Calculated properties

Task: estimate the r²SCAN result for Mg$_4$Sb$_2$O$_9$ [No. 165].
Answer: self-trapped hole (STH) binding energy 0.73 eV and single-particle level of the hole polaron measured from the VBM 1.95 eV

Q: What does r²SCAN give for SnGeO$_4$ [No. 113]?
A: The self-trapped hole (STH) binding energy is 0.341 eV and the single-particle level of the hole polaron measured from the VBM is 1.37 eV.